DFT results

crystal  space group  case  functional  lattice parameter a [Å]  c-axis length [Å]  average of the 4 shortest interatomic distances from the doping site [Å]  relative variation of the volume per atom [%]
ordered Ga0.5Al0.5P  #122  In atom occupying an Al lattice site, 1 in 8  PBEsol  5.485  10.94  2.502  1.337